First-principles data

Formula & Space group & Case & Functional & Result \\
\hline
tin hafnium sulfide (Sn$_{2}$HfS$_{6}$) & - & 2D form, in the Sn$_{2}$PtS$_{6}$ lattice & r2SCAN & mean distance to the nearest neighbour 2.551 Å; height between the outermost atoms 2.974 Å; mean distance from the Hf site to its 6 nearest neighbours 2.551 Å \\
In$_{4}$ZnP$_{4}$Se & R3m & (0001) biaxial strain, ε$_{∥}$ = +2.4%, ε$_{⊥}$ = 0 & HSE06 & mean distance to the nearest neighbour 2.541 Å; shortest distance from Zn to its first shell of neighbours 2.352 Å; longest distance from Zn to its first shell of neighbours 2.605 Å \\
Al$_{4}$ZnSb$_{4}$S & R3m & in the ZnAl$_{4}$As$_{4}$S lattice & HSE06 & mean distance to the nearest neighbour 2.402 Å; mean distance from the Sb site to its 4 nearest neighbours 2.477 Å \\
pyrite-type zinc peroxide & - & uniaxial ε_[110] = +3%, ε$_{⊥}$ = 0 & r2SCAN & mean distance to the nearest neighbour 1.700 Å; shortest distance from Zn to its first shell of neighbours 2.099 Å; longest distance from Zn to its first shell of neighbours 2.140 Å \\
molybdenum palladium nickel germanide (MoPdNi$_{2}$Ge$_{2}$) & P4mm & shear strain of +1.8% between the [110] and [001] directions & r2SCAN & mean distance to the nearest neighbour 2.420 Å; shortest distance from Ge to its first shell of neighbours 2.370 Å; longest distance from Ge to its first shell of neighbours 2.642 Å \\
Al$_{5}$GaSbAs$_{5}$ & Pmm2 & shear strain of +1.5% between the [100] and [010] directions & HSE06 & mean distance to the nearest neighbour 2.481 Å; shortest distance from Al to its first shell of neighbours 2.468 Å; longest distance from Al to its first shell of neighbours 2.611 Å \\
tungsten trioxide (WO$_{3}$) & P4/nmm & shear strain of +6.75% between the [100] and [001] directions & HSE06 & mean distance to the nearest neighbour 1.815 Å; shortest distance from W to its first shell of neighbours 1.738 Å; longest distance from W to its first shell of neighbours 1.894 Å \\
Ta-Mo compound TaMo$_{8}$ & I4/mmm & (100) biaxial strain, ε$_{∥}$ = +1.5%, ε$_{⊥}$ = 0 & r2SCAN & mean distance to the nearest neighbour 2.747 Å; shortest distance from Ta to its first shell of neighbours 2.799 Å; longest distance from Ta to its first shell of neighbours 2.799 Å \\